DFT results

HSE06 with spin–orbit coupling run on alpha-ZrNI (Pmmn), hole transport finished: S at carrier concentration 1e+18 cm⁻³ and T = 600 K = 548 μV K⁻¹, S at carrier concentration 1e+19 cm⁻³ and T = 600 K = 353 μV K⁻¹, S at carrier concentration 1e+20 cm⁻³ and T = 600 K = 188 μV K⁻¹, S at carrier concentration 1e+21 cm⁻³ and T = 600 K = 115 μV K⁻¹
HSE06 with spin–orbit coupling run on YZrF7 (P21), holes (remark: The holes are so heavy that they may hop rather than move in bands, which the calculation assumes) finished: S at carrier concentration 1e+18 cm⁻³ and T = 600 K = 798 μV K⁻¹, S at carrier concentration 1e+19 cm⁻³ and T = 600 K = 600 μV K⁻¹, S at carrier concentration 1e+20 cm⁻³ and T = 600 K = 401 μV K⁻¹, S at carrier concentration 1e+21 cm⁻³ and T = 600 K = 201 μV K⁻¹
HSE06 with spin–orbit coupling run on BaBiVO5 (P-1), holes finished: S at carrier concentration 1e+18 cm⁻³ and T = 600 K = 702 μV K⁻¹, S at carrier concentration 1e+19 cm⁻³ and T = 600 K = 504 μV K⁻¹, S at carrier concentration 1e+20 cm⁻³ and T = 600 K = 308 μV K⁻¹, S at carrier concentration 1e+21 cm⁻³ and T = 600 K = 126 μV K⁻¹
r2SCAN with spin–orbit coupling run on antifluorite Rb2O, conduction-band electrons finished: S at carrier concentration 1e+18 cm⁻³ and T = 600 K = -455 μV K⁻¹, S at carrier concentration 1e+19 cm⁻³ and T = 600 K = -261 μV K⁻¹, S at carrier concentration 1e+20 cm⁻³ and T = 600 K = -98 μV K⁻¹